Q: What does DFT-LDA give for ordered WS1.75Te0.25 in P3m1 (remark: doubtful: the gap is so narrow that the bands may be inverted)?
A: The electron effective mass m* is 0.45 mₑ.

Task: estimate the r2SCAN meta-GGA result for Sc5AlN6 in Cm.
Answer: electron effective mass m* 0.46 mₑ